Simulation summary

## Al2O3 (amorphous, bare surface), surface Al atom (bonded to 3 O, and to C of the adsorbate; 0.1 Å below the adsorbate-free surface's top heavy atom) beside reacted InMe3 (split into C2H6In (on O) and CH3 (on Al)), at a coverage of 0.90/nm²
r2SCAN on r2SCAN+rVV10 geometries results
remark: one small patch, and a learned potential made the glass; other products may be lower
Bader charge of Al (ground state): 2.42 e
Bader charge of Al (with the core hole, counting its charge): 2.76 e